compound; symmetry; functional; volume [Å³/atom]
YGe2; P6/mmm; r²SCAN+D3(BJ)+SOC; 21.1